Simulation summary

Task: estimate the r2SCAN+rVV10 result for rhombohedral RbAcS$_2$ in No. 166.
Answer: electron mass (in the ab plane) 0.58 m_e and electron mass (along c) 0.63 m_e

Task: estimate the r2SCAN+rVV10 result for Hf(HPO4)2·H2O in P21/c.
Answer: electron mass (along a) 5.1 m_e and electron mass (along b) 7.1 m_e